DFT results

- free-standing HfO2 slab (parent phase: tetragonal P42/nmc, orientation: (001), cation layers: 6), indexed on a 3.6 × 3.6 × 5.2 Å cell, with 1 HCl taken up on each face per 25 Å² cell: r²SCAN+rVV10 (remark: not checked against measurements; the film left that phase as it relaxed, and what it became depends on the search) mean bond length of O bound to 4 cations (at the surface) 2.19 Å, mean Bader charge of O bound to 4 cations (at the surface) -1.35 e, mean bond length of OH bound to 2 cations (at the surface) 2.11 Å, mean Bader charge of OH bound to 2 cations (at the surface) -0.66 e